Simulation summary

1. the transition state of the gas-phase protolysis RhCl3 + HBr → RhBrCl2 + HCl, singlet path: ωB97X-D3(BJ) H-Cl distance (forming bond) 1.39 Å, Mayer bond order between the bond-forming H and Cl atoms 0.70
2. reactant-side complex (gas-phase protolysis, Sn(NH2)3Cl + NH3 → Sn(NH2)4 + HCl), singlet: ωB97X-D3(BJ) H–Cl distance (bond formed in the reaction) 2.86 Å, Mayer bond order for the hydrogen–chlorine bond established in the course of the reaction 0.00